Task: estimate the WC+SOC result for BaPd5 [#191].
Answer: electronic density of states near the Fermi level (within about 0.2 eV) 0.943 states/eV per atom

Q: What does r2SCAN give for Y2PtAu [#38] (in the unit cell of Y2PtCu)?
A: The electronic density of states near the Fermi level (within about 0.2 eV) is 0.569 states/eV per atom, the average Fermi velocity is 4.801 10⁵ m/s, the unscreened plasma energy averaged over polarisation directions is 4.376 eV and the orientationally averaged ρλ figure of merit is 15.41 10⁻¹⁶ Ω m².

Task: estimate the r²SCAN+SOC result for IrPt5 [#12].
Answer: electronic density of states near the Fermi level (within about 0.2 eV) 1.431 states/eV per atom

Q: What does r2SCAN give for In2GaAs2Sb [#156] (uniaxial [0001] strain of +0.8%)?
A: The electronic density of states near the Fermi level (within about 0.2 eV) is 0.048 states/eV per atom, the ΔE vs. the undeformed cell is 0.549 meV per atom and the uniaxial stress (tension positive) is 0.769 GPa.

Q: What does r²SCAN-L give for Ag2Al [#225]?
A: The electronic density of states near the Fermi level (within about 0.2 eV) is 0.408 states/eV per atom and the average Fermi velocity is 11.48 10⁵ m/s.

Q: What does r²SCAN+rVV10 give for Zr3GaC [#221]?
A: The electronic density of states near the Fermi level (within about 0.2 eV) is 0.427 states/eV per atom.

Q: What does PBEsol give for LiTi2C [#160]?
A: The electronic density of states near the Fermi level (within about 0.2 eV) is 0.879 states/eV per atom, the average Fermi velocity is 1.992 10⁵ m/s, the Hill shear modulus is 34.71 GPa, the modulus of elasticity (Hill average) is 89.37 GPa, the stiffness matrix element C11 is 210.0 GPa and the stiffness matrix element C12 is 65.16 GPa.

Q: What does PBEsol give for Si4CGe3 [#156]?
A: The electronic density of states near the Fermi level (within about 0.2 eV) is 0.145 states/eV per atom.

Task: estimate the r2SCAN result for RhIn2 [#36] (uniaxial strain ∥ [001]: +3%, transverse dimensions constant).
Answer: electronic density of states near the Fermi level (within about 0.2 eV) 0.377 states/eV per atom, ΔE vs. the undeformed cell 7.890 meV per atom and uniaxial stress (tension positive) 3.751 GPa

Task: estimate the LDA result for SnSiP2 [I-42d].
Answer: electronic density of states near the Fermi level (within about 0.2 eV) 0.143 states/eV per atom

Task: estimate the rev-vdW-DF2 result for TaMoGe2Si2 [Amm2].
Answer: electronic density of states near the Fermi level (within about 0.2 eV) 0.288 states/eV per atom

Task: estimate the rMS-RPBEl result for ordered Mg0.6Zn0.2Cd0.2 [#44] (at 1.5 GPa).
Answer: electronic density of states near the Fermi level (within about 0.2 eV) 0.303 states/eV per atom

Task: estimate the HSE03 result for Rh [#194].
Answer: electronic density of states near the Fermi level (within about 0.2 eV) 1.194 states/eV per atom and average Fermi velocity 4.421 10⁵ m/s

Q: What does LDA give for ZrTi2CuO [#140] (in the unit cell of ZrTi2PdO)?
A: The electronic density of states near the Fermi level (within about 0.2 eV) is 0.928 states/eV per atom.

Task: estimate the M11-L result for Hg3SbS4 [#215].
Answer: electronic density of states near the Fermi level (within about 0.2 eV) 0.712 states/eV per atom

Task: estimate the LDA result for Zn4Si [#87] (in the unit cell of Al4Si).
Answer: electronic density of states near the Fermi level (within about 0.2 eV) 0.309 states/eV per atom

Q: What does LDA give for Ir2Ni [#164] (uniaxial [11-20] strain of +1%)?
A: The electronic density of states near the Fermi level (within about 0.2 eV) is 1.330 states/eV per atom, the average Fermi velocity is 3.859 10⁵ m/s and the maximum spin magnetic moment on a single atom is 0.000 μ_B.

Task: estimate the PBEsol result for ScTiPt2 [#123] (in the unit cell of ScTiNi2).
Answer: electronic density of states near the Fermi level (within about 0.2 eV) 0.986 states/eV per atom, average Fermi velocity 4.526 10⁵ m/s, unscreened plasma energy averaged over polarisation directions 6.691 eV, Drude plasma frequency for light polarized in the basal plane 6.945 eV, c-axis Drude plasma frequency 6.151 eV and orientationally averaged ρλ figure of merit 5.788 10⁻¹⁶ Ω m²

Q: What does rSCAN give for Pb3Ge5 [#160] (in the unit cell of Sn3Ge5)?
A: The electronic density of states near the Fermi level (within about 0.2 eV) is 0.190 states/eV per atom.

Q: What does HSE06 give for PtPdSi4 [P4/mmm] (at 10 GPa)?
A: The electronic density of states near the Fermi level (within about 0.2 eV) is 0.170 states/eV per atom.

Q: What does BEEF-vdW give for TaNb2Ru2N5 [#156]?
A: The electronic density of states near the Fermi level (within about 0.2 eV) is 0.851 states/eV per atom.

Task: estimate the r²SCAN-L result for Pd4ZnGaP [P4/mmm] (remark: doubtful).
Answer: electronic density of states near the Fermi level (within about 0.2 eV) 0.559 states/eV per atom

Task: estimate the LDA result for AuIn3 [#25].
Answer: electronic density of states near the Fermi level (within about 0.2 eV) 0.418 states/eV per atom and average Fermi velocity 12.52 10⁵ m/s

Q: What does PBEsol give for TiMoN2 [#59]?
A: The electronic density of states near the Fermi level (within about 0.2 eV) is 0.213 states/eV per atom, the Hill shear modulus is 215.4 GPa, the modulus of elasticity (Hill average) is 532.7 GPa, the ν_VRH is 0.237, the longitudinal wave speed c_L in a polycrystal is 9.104 km s⁻¹ and the S-wave velocity of the polycrystalline material is 5.347 km s⁻¹.